formula; system; theory; remark; Ea for desorption of the gaseous product (Arrhenius, 250 °C) [eV]; base-10 logarithm of the product desorption rate constant in s⁻¹ at 250 °C
a-SiO2 with an OH site density of 4.1 sites/nm²; "reaction [C4H10O3P]* + Ru(chd)(CO)3 → [C4H10O3P]Ru(chd)(CO)2* + CO (Ru(chd)(CO)3 = tricarbonyl(1,3-cyclohexadiene)ruthenium) at a full inhibitor layer of butylphosphonic acid (bound by BuPO3H2 + OH* → PC4H10O3* + H2O; 3.4 per nm²), less one molecule per cell,, 1.45 nm² cell, gas at 10 Pa"; transition-state theory on rev-vdW-DF2//r2SCAN+rVV10; "not checked against measurements; one patch of a glass that a learned potential made; the slab has a lower form; with estimated vibrations"; 0.16; 11.9